With r2SCAN, we obtain for an O atom (bonded to 2 In, 1 Ga and 1 Zn; 3.05 Å from the defect) at an O vacancy (charge 0; the missing O was bonded to 2 In and 1 Zn; nearest metals Zn at 1.6 Å, In at 1.9 Å, In at 1.9 Å, Ga at 3.3 Å and Zn at 3.6 Å) in InGaZnO4 quenched into the amorphous state at 3 K ps⁻¹ (remark: such values missed their lab check; a learned potential made the glass) a quadrupole coupling C_Q of ¹⁷O of 2.72 MHz and a field-gradient asymmetry η of 0.34.